r2SCAN gives Ru2CuAl in P4/mmm a DOS within ~0.2 eV of EF of 0.766 states/eV per atom, a mean magnitude of the group velocity on the Fermi surface of 3.971 10⁵ m/s, a Voigt–Reuss–Hill shear modulus of 111.6 GPa, a Hill-averaged Young's modulus of 288.5 GPa, a single-crystal elastic constant C11 of 428.6 GPa and a single-crystal elastic constant C12 of 75.36 GPa.
As measured, MnAu2 (I4/mmm) has a saturation moment per atom of 1.13 μB (tetragonal, in a saturating field, field-induced ferromagnetic state, fields up to 300 kOe, pulsed-field magnetization). r2SCAN gives MnAu2 in #139 a net magnetic moment μ of 1.39 μB/atom.
r2SCAN predicts that ZrCuNi3Ga in #160 has a mean atomic volume of 13.0 Å^3/atom.
PBEsol predicts that CoB (cobalt monoboride) in #63 has an e-ph coupling constant of 0.187 and a 300 K electron mean free path of 12.32 nm.